Formula	Symmetry	Method	vib. free energy (50 K) [meV/atom]	vib. free energy (100 K) [meV/atom]	vib. free energy (200 K) [meV/atom]	vib. free energy (298 K) [meV/atom]	vib. free energy (600 K) [meV/atom]	vib. free energy (1000 K) [meV/atom]
K₃ScP₂	Ibam	r²SCAN+rVV10	29	24	2	-31	-175	-425
Ca₃EuBr₈	R3̄m	r²SCAN+rVV10	20	13	-15	-55	-221	-502
τ-Hf₃Ni₂₀B₆	-	DFT (r2SCAN)	49	47	35	14	-90	-285
RbBaPS₄	Pnma	r²SCAN+rVV10	38	33	11	-20	-157	-397
KCdZn₂(BO₃)₂F	P3̄1c	DFT (r2SCAN)	80	78	66	47	-44	-217
YCuIn	P6̄2m	DFT (r2SCAN)	23	18	-6	-42	-194	-456
vuagnatite (CaAlSiO₄(OH))	-	DFT (r2SCAN)	112	112	108	98	40	-87
Ag₂GaBSe₄	I4̄	DFT (r2SCAN)	33	27	4	-29	-173	-422
CaSn	Cmcm	DFT (r2SCAN)	22	17	-8	-45	-200	-467
HoFeO₃ (holmium orthoferrite)	Pnma	r²SCAN+U	61	60	50	33	-56	-231
K₂Cu(CO₃)₂	Fdd2	DFT (r2SCAN)	91	89	77	58	-33	-203
Y₂Cl₃ (yttrium sesquichloride)	C2/m	r²SCAN+rVV10	31	27	9	-20	-153	-388
NbVO₄	P2/c	r²SCAN+U	71	70	64	50	-26	-183
double perovskite LiPr₂OsO₆	-	DFT (r2SCAN)	61	59	49	31	-60	-238
Li₅GaS₄	P2₁/m	DFT (r2SCAN)	47	45	33	12	-93	-289
Ga(IO₃)₃ (gallium iodate)	P6₃	DFT (r2SCAN)	66	63	52	32	-63	-244